First-principles data

| Formula | Symmetry | System | Theory | Surface formation energy [J/m^2] |
|---|---|---|---|---|
| MgO3S | R-3, rhombohedral | (02-21) face | DFT-r2SCAN | 0.51 |